{"formula": "4H-SiC", "sg": "P6_3mc, hexagonal", "case": "(Mg_Si + O_i) complex, 4H polytype, charge +1, spin 1/2, on the quasi-cubic site of Si, about C1 symmetry, nucleus: Si with 4 C at 1.86 to 1.88 Å, 1.86 Å from the atom with the most spin, the higher in isotropic coupling's size of 2 such", "xc": "r2SCAN on HSE06 geometries", "integrated spin magnetization in the atom's Voronoi volume [electrons]": -0.001}
{"formula": "A-type La2O3", "case": "point defect Al_La, charge -1, spin 1/2, about Cs symmetry, nucleus: La with 7 O at 2.35 to 2.70 Å, 8.62 Å from the atom with the most spin", "xc": "r2SCAN on HSE06 geometries", "remark": "the cell is far too small for this state", "integrated spin magnetization in the atom's Voronoi volume [electrons]": 0.004}